Computed values

Crystal & Symmetry & Method & Remark & Highest zone-center phonon frequency [cm-1] \\
\hline
Sr$_{3}$ZrSn$_{2}$O$_{9}$ & Pmm2, #25 & MACE-MPA-0 (machine-learned potential) & without LO-TO splitting & 734 \\